Computed values

carborundum (SiC) (space group #216), C_i at the C-core Lomer edge dislocation, Burgers vector 1/2⟨110⟩, line along ⟨110⟩, glide plane (001), core structure: 5/7 ring, one defect per 12.3 Å of line | r²SCAN (remark: the crystal between the cell's cores is strongly sheared) | distance r from the core center, most stable site, charge state +1: 0.0 Å | percentage excess in Voronoi volume, in the pristine core, at its preferred site in charge state +1: -0.8 %